{"compound": "aqueous oxidation of the Si-Si bond of SiH(OSiH3)(SiH3)-SiH3 (a cluster model of silicon's native oxide) by ClO⁻", "system": "single-step oxidation in 1 M etchant, 3 extra water molecules treated explicitly", "method": "ωB97M-V/C-PCM//B3LYP-D4", "remark": "this method missed its lab check", "Gibbs energy of the reactant complex relative to the separated reactants (25 °C) [kJ/mol]": 38.2, "Gibbs energy of the transition state relative to the separated reactants (2 Si-O bonds form, Si-Si breaks and O-Cl breaks, 25 °C) [kJ/mol]": 40.9, "Gibbs energy of the product complex relative to the separated reactants (25 °C) [kJ/mol]": -481.6}